Computed values

TaWGe₂Si₂ [P4/mmm, No. 123], (1 1 0) surface, thickness t = 11.6 Å / GGA-PBEsol (remark: doubtful) / density of states within about 0.2 eV of the Fermi level: 0.584 states/eV per atom